Calculated properties

r2SCAN gives MnZn₃ (space group #62) a net magnetic moment μ of 0.00 Bohr magnetons per atom.

HSE06 gives rhombohedral KNbO₃ a calculated bandgap energy of 3.68 eV.